* oxygen vacancy near the interface of (1$\bar{1}$00)-oriented GaN with SiO$_{2}$, site in the amorphous SiO$_{2}$ film, 5.4 Å off interface 2, CN = 2 (Si): HSE06 (remark: one site in one model; shallow levels aren't counted) most stable defect charge state with the Fermi energy at the valence-band maximum of GaN 2 e, equilibrium charge state with E$_{F}$ at the conduction band edge of GaN 0.00 e